First-principles data

Compound  Symmetry  System  Theory  Result  measured
L12 InPt3  -  [001] axis strained uniaxially by +2.4%  PET-OMat-S (machine-learned potential)  frequency of the lowest Γ-point optical mode (negative values denote imaginary frequencies) 88.73 cm^-1  -
Zn4SeS2Te  I-4  +2% equibiaxial strain in (100)  r²SCAN  frequency of the lowest Γ-point optical mode (negative values denote imaginary frequencies) 74.48 cm^-1; relative permittivity ε_r (electronic contribution, averaged over directions) 6.369; directionally averaged long-wavelength refractive index 2.524  -
Sc2In3YN6  C2/m  -  PBEsol  frequency of the lowest Γ-point optical mode (negative values denote imaginary frequencies) 103.1 cm^-1; relative permittivity ε_r (electronic contribution, averaged over directions) 9.060; κ_l,avg (300 K) 7.424 W/(m K); κ_l,avg (300 K, no isotope scattering) 7.427 W/(m K); directionally averaged long-wavelength refractive index 3.010  -
tantalum monoarsenide (TaAs)  I41md  shear strain of +3% between the [001] and [110] directions  LDA  frequency of the lowest Γ-point optical mode (negative values denote imaginary frequencies) 126.8 cm^-1  -
Zn3Mg3S2Te4  P3m1  lattice parameters set to Cd3Zn3S2Te4 values  r²SCAN  frequency of the lowest Γ-point optical mode (negative values denote imaginary frequencies) 26.90 cm^-1  -
ZrSSe  P21/m  -1.5% equibiaxial strain in (100)  HSE06+D3  frequency of the lowest Γ-point optical mode (negative values denote imaginary frequencies) 68.39 cm^-1  -
zinc-blende SiGe  F-43m  shear strain of +3.6% between the [001] and [110] directions  GFN1-xTB (tight binding)  frequency of the lowest Γ-point optical mode (negative values denote imaginary frequencies) 323.1 cm^-1  -
NiPt2Fe  P4/mmm  +1% equibiaxial strain in (001)  HSE03  frequency of the lowest Γ-point optical mode (negative values denote imaginary frequencies) 106.5 cm^-1  -
GaInV10  C2/m  +2% equibiaxial strain in (100)  r²SCAN  frequency of the lowest Γ-point optical mode (negative values denote imaginary frequencies) 60.28 cm^-1  -
RhScLi2O4  P2/m  -  PBEsol  frequency of the lowest Γ-point optical mode (negative values denote imaginary frequencies) 118.8 cm^-1  -
wurtzite cadmium monosulfide  P63mc  [0001] axis strained uniaxially by +2%  r²SCAN+D3(BJ)-ATM  frequency of the lowest Γ-point optical mode (negative values denote imaginary frequencies) 41.62 cm^-1; relative permittivity ε_r (electronic contribution, averaged over directions) 5.410; directionally averaged long-wavelength refractive index 2.326  unstrained CdS (P63mc): electronic permittivity = 5.32, refractive index = 2.5 (visible spectrum)
CsGeSb  P3m1  -  WC  frequency of the lowest Γ-point optical mode (negative values denote imaginary frequencies) 63.28 cm^-1  -